DFT results

| crystal | space group | case | functional | remark | result |
|---|---|---|---|---|---|
| HfZrO4 | P-1 | Hf_{i} | r²SCAN with HSE06 band edges | further charges may be stable | (4+/3+) charge transition level above the VBM 3.03 eV; (4+/3+) charge transition level below the CBM 2.35 eV; (3+/2+) charge transition level above the VBM 3.58 eV; (3+/2+) charge transition level below the CBM 1.80 eV; (2+/+) charge transition level above the VBM 3.94 eV; (2+/+) charge transition level below the CBM 1.44 eV |
| TiSiO4 | F-43m | Al on Si's site | r²SCAN with HSE06 band edges | further charges may be stable | number of unpaired electrons per defect of charge 0 1; number of unpaired electrons per defect of charge -1 0.00 |